the gas-phase reaction Ti(C5Me5)H(OMe)2 → Ti(C5Me5)(OMe) + MeOH by ωB97M-V//PBE0-D3(BJ) (remark: not checked against measurements) -> reaction enthalpy at 298 K 235.0 kJ/mol, Gibbs energy of reaction at 298 K and 1 bar 176 kJ/mol, Gibbs energy of reaction at 500 K and 1 bar 135 kJ/mol, Gibbs energy of reaction at 700 K and 1 bar 95 kJ/mol
interfacial Ta in the Ir(111)/Ti-TiN(111) coincidence interface (Ti-terminated TiN), area per solute 1.02 nm², supercell with 16:13 surface cells, rotation angle 13.9°, in-plane strains in TiN of 0.8% and 0.8% by r2SCAN meta-GGA (remark: not checked against measurements; an idealized interface, with no sites tried inside the TiN) -> segregation energy from a substitutional site in bulk Ir (negative if bound) (most stable site) 0.20 eV
ZnO, Zn-site Li paired with H in an interstitial position, charge 0, C3v symmetry, local vibrational mode: the 5th highest of 5, 2-fold degenerate, in a phonon gap by r2SCAN meta-GGA (remark: its lab check passed, but had no case like this) -> harmonic wavenumber 325 cm-1, harmonic wavenumber (D in place of the defect's H) 313 cm-1, harmonic wavenumber (⁶Li in place of ⁷Li at the defect's Li) 327 cm-1
gaseous VO(OMe), name: methoxooxovanadium by ωB97M-V//ωB97X-D3(BJ) -> ground-state spin multiplicity 3
(La, Mo) co-doped monoclinic HfO<sub>2</sub> (P21/c) with 6.25% La and 3.12% Mo on the cation sites, zero stress, one Hf<sub>29</sub>La<sub>2</sub>MoO<sub>64</sub> special quasirandom structure (SQS) by HSE06 hybrid DFT -> mean static permittivity (at fixed strain) 19.7, lowest principal static permittivity (at fixed strain) 15.8, middle principal static permittivity (at fixed strain) 20.1, highest principal static permittivity (at fixed strain) 23.2
gas-phase reaction Al(dmap)Cl2 → AlCl2 + dmap, dmap: 1-dimethylamino-2-propoxide by CCSD(T)//PBE0-D3(BJ) (remark: not checked against measurements) -> reaction enthalpy at 298 K 618.1 kJ/mol
orthorhombic CaPdIn (Pnma), after r2SCAN structural relaxation, unit cell with b < a < c by PBEsol + Boltzmann transport with a constant mean free path (remark: not checked against measurements) -> transverse orbital magnetoresistance Δρ/ρ (averaged over three axes, with field times mean free path at 100 T nm) 3.5 %, transverse orbital magnetoresistance Δρ/ρ (averaged over three axes, with field times mean free path at 1000 T nm) 67 %, longitudinal orbital magnetoresistance Δρ/ρ (averaged over three axes, with field times mean free path at 100 T nm) 1.8 %, longitudinal orbital magnetoresistance Δρ/ρ (averaged over three axes, with field times mean free path at 1000 T nm) 26 %
gaseous SiCl3(CH2CH2CH3) by ωB97X-D3(BJ) -> dipole moment 2.25 D
the Σ33 (714)[11-2] symmetric tilt grain boundary in CsCl-type NiAl by RPBE (remark: not checked against measurements) -> grain boundary energy 1.097 J/m²
initially bare Si0.5Ge0.5(100), with buckled dimers (p(2×2)), after adsorbing 3.3 HF per nm², removal of one surface atom as GeH(g), 1.23 nm² cell by r²SCAN+rVV10 (remark: not checked against measurements; an upper bound; one random arrangement of the alloy) -> removal energy (at the easiest site found, with any ligands taken from the surface) 5.85 eV
orthorhombic TaCoSi (Pnma), after r2SCAN structural relaxation, unit cell with b < a < c by r2SCAN meta-GGA -> ballistic conductance per area (across the (001) plane) 0.130 ×10¹⁵ S/m², ballistic conductance per area (across the (100) plane) 0.113 ×10¹⁵ S/m², ballistic conductance per area (across the (010) plane) 0.165 ×10¹⁵ S/m², ballistic conductance per area (across the (110) plane) 0.154 ×10¹⁵ S/m², ballistic conductance per area (across the (101) plane) 0.122 ×10¹⁵ S/m², ballistic conductance per area (across the (011) plane) 0.158 ×10¹⁵ S/m²
Ru(0001) slab carrying a complete H adlayer in the fcc hollows, reaction HfCp(NMe2)3 → Hf(C5H5)(NMe2)2* + NMe2* (HfCp(NMe2)3 = (cyclopentadienyl)tris(dimethylamido)hafnium), 1.01 nm² supercell by rev-vdW-DF2//r²SCAN+rVV10 (remark: r2SCAN+rVV10 missed its lab check on barriers; a lower path may exist; a lower, reacted state exists; crowded by its periodic images) -> activation barrier (from the adsorbed state) 2.06 eV
dissociative electron attachment to gas-phase CoF(NH<sub>2</sub>) producing CoF⁻ and NH<sub>2</sub> by B2GP-PLYP-D3(BJ)//ωB97X-D3(BJ) (remark: not checked against measurements) -> thermochemical threshold energy at 0 K 2.10 eV
W5/W(110), most favorable adsorption geometry found, cluster unreacted with the surface by RPBE (remark: the same calculation in r2SCAN+rVV10 missed its lab check) -> binding energy per atom against isolated adatoms (positive if bound) 0.36 eV, energy to detach one atom as an isolated adatom 0.38 eV, energy per atom relative to the bulk metal 0.87 eV, binding energy per atom against free atoms (positive if bound) 6.79 eV, energy to split into adsorbed clusters of 3 and 2 atoms 1.00 eV
the reaction Sc(cyclo[C(CH2)CHCHCHCH])* → Sc* + cyclo[C(CH2)CHCHCHCH]* on Al/Sc-terminated Al3Sc(111) precovered with 12.1 N per nm², 1.16 nm² cell by rev-vdW-DF2 (remark: this method missed its lab check on clean surfaces' barriers; the layer has a lower arrangement that the search missed; the surface itself rearranges; counts from the reactant's rearranged layer; the top may be too high, as its layer is in a higher form than the reactant's; may include a further rebuilding of the surface) -> energy of the transition state less that on the clean surface, both relative to the gas -1.39 eV
pristine TiN(100), tetrakis(dimethylamido)hafnium adsorbed on a full inhibitor layer of acetylacetone (enol) (bound by Hacac → C5H7O2* + ½ H2; 3.4 per nm²), less one molecule per cell,, 1.78 nm² supercell by optB88-vdW//r²SCAN+rVV10 (remark: not checked against measurements) -> molecular adsorption energy (negative if bound) -0.91 eV
amorphous Al<sub>2</sub>O<sub>3</sub> film surface with an areal OH density of 7.2/nm², reaction O-[C3H9Si]* + WCl5 → O-WCl4* + [C3H9Si]Cl at a full inhibitor layer of (dimethylamino)trimethylsilane (bound by SiMe3(NMe2) + H* → SiC3H9* + C2H7N; 2.7 per nm²), less one molecule per cell,, 1.11 nm² supercell by r²SCAN+rVV10 (remark: one patch of a glass that a learned potential made; the slab has a lower form) -> Bader charge of the reacting O atom at the transition state -1.33 e, Bader charge of the reacting Si atom at the transition state 2.85 e, Bader charge of the reacting W atom at the transition state 2.42 e, Bader charge of the reacting Cl atom at the transition state -0.60 e
gas-phase ligand exchange Al(CH3CH(CH3)O)(CH3)2 + Si2H6 → AlH(CH3CH(CH3)O)(CH3) + CH3SiH2SiH3 by transition-state theory with Eckart tunneling on PBE0-D3(BJ)//ωB97X-D3(BJ) (remark: not checked against measurements) -> log10 of the rate constant in cm³ molecule⁻¹ s⁻¹ (100 °C, high-pressure limit) -28.7, log10 of the rate constant in cm³ molecule⁻¹ s⁻¹ (200 °C, high-pressure limit) -26.1, log10 of the rate constant in cm³ molecule⁻¹ s⁻¹ (300 °C, high-pressure limit) -24.3, log10 of the rate constant in cm³ molecule⁻¹ s⁻¹ (400 °C, high-pressure limit) -23.1
reaction Zn(C2H5)(dmap)* → Zn(dmap)* + C2H5* on Ni(111), dmap: 1-dimethylamino-2-propoxide by r²SCAN+rVV10//rev-vdW-DF2 (remark: this method puts whole depositions too far uphill) -> reaction energy (each species adsorbed separately) -0.35 eV
gaseous hydridodimethylaluminium (AlHMe2), C atom (bonded to 3 H and Al; one of 2 alike), free molecule by r²SCAN on r²SCAN+rVV10 geometries -> Bader charge of C (ground state) -0.73 e, Bader charge of C (with the core hole, counting its charge) -1.35 e
reaction RhH(PF3)4(g) → 1/3 Rh2P(s) + 1/3 Rh(s) + 11/3 PF3(g) + HF(g) by optB88-vdW//rev-vdW-DF2 (remark: this method missed its lab check, putting depositions too far uphill) -> electronic reaction energy 1.60 eV, reaction free energy with each gas at 1 bar (200 °C) -1.26 eV, reaction free energy with each gas at 1 bar (300 °C) -1.81 eV, reaction free energy with each gas at 1 bar (400 °C) -2.35 eV
SrTiO<sub>3</sub> in the perovskite structure with 2 La and 2 Ga substituting for Sr and Ti, respectively, per 8 f.u., one quasi-random cell, stress-free, space group Amm2, pseudocubic axes a ≤ b ≤ c, single domain at 0 K and fixed strain by r²SCAN+rVV10 with PBEsol's Born charges and ε∞ (remark: this method missed its lab check; functionals disagree on whether it's polar; the cell is polar, so this may be a frozen ferroelectric's response; its symmetry isn't settled; omits the quantum motion that keeps real SrTiO3 non-polar) -> permittivity between fields of ±1 MV/cm (along a) 145, polarization induced by 1 MV/cm (along a) 12.71 μC/cm², energy density stored at 1 MV/cm (along a) 4.30 J/cm³
amorphous oxide with a metal composition of In:Ga:Zn = 1:3:2, Zn atom (bonded to 4 O at 1.90 to 2.31 Å), pristine, quenched model 3 by HSE06 on r²SCAN geometries (remark: such values missed their lab check; a learned potential made the glass) -> quadrupole coupling C_Q of ⁶⁷Zn 49.4 MHz
uncovered (111) face of aluminum, N atom (bonded to 2 H, and to 2 Al of the surface) of intact adsorbed NH2, adsorbate coverage of 0.91 per nm² by r²SCAN+rVV10 -> bond length N-H 1.02 Å, bond length N-Al (to the surface) 2.00 Å, height above the adsorbate-free surface's top heavy atom 1.7 Å
SiOCN glass (H atomic fraction 11%, model stoichiometry Si<sub>40</sub>O<sub>40</sub>N<sub>18</sub>C<sub>10</sub>H<sub>14</sub>), reaction Si-C + HF → Si-F + H-C of one molecule with one Si-C bond, at a representative 1.88 Å Si–C bond, attacked Si coordinated by 2 O, 1 N and 1 C, leaving C by 2 H and 2 Si at 106°, 106° and 129° to the bond by rev-vdW-DF2 on r²SCAN+rVV10 geometries (remark: not checked against measurements; the glass is a bond-switching model) -> energy of the molecule beside the bond before it reacts (relative to the free gas and the empty glass) -0.31 eV
h-BN (P6<sub>3</sub>/mmc), N vacancy, at the measured lattice, charge 0, spin 1/2, about Cs symmetry, nucleus: N with 3 B at 1.44 to 1.46 Å, 1.44 Å from the atom with the most spin, mean of 2 alike by PBEsol on HSE06 geometries -> isotropic ¹⁴N hyperfine coupling a 3.45 MHz, axial ¹⁴N hyperfine coupling b (A∥ = a + 2b) 0.67 MHz, quadrupole coupling eQVzz/h of ¹⁴N 0.53 MHz, net spin on the atom (in its Voronoi cell) 0.010 electrons
one silver atom on free-standing monolayer 1H-WS<sub>2</sub> with a vacancy of one tungsten and three of its sulfur neighbours (cut from the upper face), at the saddle point for penetration through the sheet by r²SCAN+rVV10 -> deformation energy of the sheet 1.02 eV
threefold-coordinated As with a dangling bond, bonded to one As, one Ga and one In, near the interface of Al<sub>2</sub>O<sub>3</sub> on the As-terminated In<sub>0.5</sub>Ga<sub>0.5</sub>As(001) surface, 1.4 Å into the In0.5Ga0.5As from interface 2, the lower As-terminated (001) face of In0.5Ga0.5As against Al2O3, total charge 0, reaction: among the atoms of As• + HCl, a step that breaks As-H and forms As-H by r2SCAN meta-GGA (remark: one path at one site in one model; not checked against measurements) -> energy of the initial state relative to the neutral dangling bond alone and HCl in the gas -0.88 eV, energy of the final state relative to the neutral dangling bond alone and HCl in the gas -1.00 eV, reaction energy from separated reactants to separated products 1.85 eV
cubic C (Fd-3m), 90° Shockley partial dislocation, Burgers vector 1/6⟨112⟩, line along ⟨110⟩, glide plane (111), core structure: glide set, with the double-period reconstruction, dipole array with cores 12 Å apart by HSE06 on r²SCAN geometries (remark: not checked against measurements) -> line energy (core, elastic and stacking fault parts) 2.030 eV/Å
amorphous In-Ga-Zn oxide (In:Ga:Zn = 3:2:1), O atom (bonded to 1 In, 1 Ga and 2 Zn; 2.99 Å from the defect) at an O vacancy holding one H (charge -1; as H on metal; the missing O was bonded to 2 In and 2 Ga; nearest metals Ga at 2.0 Å, In at 2.1 Å, In at 2.2 Å, Ga at 2.2 Å and In at 3.5 Å) by r2SCAN meta-GGA (remark: not checked against measurements; a learned potential made the glass; metals trap two of the electrons, and in HSE06 such forms are almost never as stable as charge +1; without the cell's charged background, about 0.2 eV higher per unit of positive charge; with the core hole its sign may differ) -> initial-state O 1s binding-energy shift (relative to its element's mean in the defect-free film) 0.13 eV, initial-state O 1s binding-energy shift (relative to the same atom without the defect) 0.02 eV
the gas-phase reaction ZnI2 + H2S → ZnI(SH) + HI by r²SCAN-D4//PBE0-D3(BJ) (remark: not checked against measurements) -> reaction enthalpy at 298 K 53.0 kJ/mol
wurtzite GaN (P63mc), Fe on Ga's site next to a vacancy of Ga, charge -3, spin 5/2, about C1 symmetry, nucleus: Ga with 4 N at 1.85 to 1.99 Å, 3.14 Å from the atom with the most spin by r²SCAN on HSE06 geometries -> quadrupole coupling eQVzz/h of ⁶⁹Ga -25.6 MHz, net spin on the atom (in its Voronoi cell) 0.024 electrons